Computed values

With AM05, we obtain for Co-site Zn in P2-NaCoO₂ in P6₃/mmc (1 of 8 replaced) (remark: doubtful) a total magnetization of the cell of 1 μ_B.
Calculations on a (110)-oriented slab of ZnO (thickness of about 9 Å, with substitution of the outermost Zn by Mg) with DFT (PBEsol) yield an EA of 3.52 eV.
Calculations on a (001)-oriented rock-salt ZrN surface in Fm3̄m (6.8 Å thin film) with rev-vdW-DF2 yield a workfunction of 2.48 eV. In experiments on ZrN (Fm-3m), the work function is 3.9 eV.
Calculations on a (001)-oriented tetragonal ScInN₂ surface in I4₁/amd (9.1 Å thin film) with optB86b-vdW yield an EA of 3.78 eV.
With DFT (PBEsol), we obtain for a neutral O monovacancy in a sheet of VOCl (pure-element reservoirs, 24-atom supercell) a formation enthalpy of 4.99 eV.
Calculations on F substituting for O (site 3 of 4) in Mg7ZnO8 in Cmmm (1 in 16) with DFT (PBE) (remark: doubtful: it includes the strain energy of another functional's geometry) yield a ΔE_sub of 1.69 eV.
Calculations on a (110)-oriented chalcopyrite CuGaSe₂ surface (5.9 Å thin film) with DFT (LDA) (remark: doubtful: it includes the strain energy of another functional's geometry) yield a surface formation energy of 0.60 J m-2.
With PBE0@PBE, we obtain for a (110)-oriented zinc-blende GaN surface (6.4 Å thin film) a calculated direct gap Eg,dir of 3.608 eV. In experiments on bulk GaN (zincblende, F-43m), the band gap is 3.23 eV (298 K).
Calculations on C14 Mg₂Y in P6₃/mmc with r2SCAN+rVV10 yield an average DOS within approximately ±0.4 eV of the Fermi level of 0.966 states/eV per atom.
Calculations on a (010)-oriented orthorhombic SiGe surface in Amm2 (film thickness: 5.9 Å, termination: H) with DFT (LDA) yield an EA of 3.49 eV.
With r2SCAN+D3(BJ), we obtain for Te-site Bi in trigonal PtSTe in P3̄m1 (1 of 8 replaced) an a of 3.804 Å, a cell length c of 10.04 Å, a mean dopant-site bond length (CN = 3) of 2.764 Å and a change in cell volume per atom of 0.438 %.
With DFT (LDA), we obtain for a (112̄0)-oriented trigonal MnTiSb₂ surface in P3̄m1 (4.0 Å thin film) (remark: doubtful: it includes the strain energy of another functional's geometry) a surface formation energy of 1.06 J m-2.
With DFT (PBE), we obtain for a (111)-oriented cubic Fe surface in Fm3̄m (3.9 Å thin film) a surface formation energy of 2.54 J m-2. Measurements on Fe (Im-3m) find a mean surface energy of 1.95 J/m².
With DFT (PBE), we obtain for monoclinic Cd₄ZnSe₃S₂ in Cm (remark: doubtful: it includes the strain energy of another functional's geometry) an E_form of -0.63 eV atom⁻¹.
Calculations on a neutral O monovacancy (next to 1 Ta and 1 Ti) in tetragonal Sr₂TiTaO₆ in P4/mmm (pure-element reservoirs, 30-atom supercell) with SevenNet-l3i5 (machine-learned potential) yield a formation enthalpy of 6.00 eV.
Calculations on monoclinic Ga₂TeSe in Cm with PBE+D3 (remark: doubtful: it includes the strain energy of another functional's geometry) yield an E_form of -0.41 eV atom⁻¹.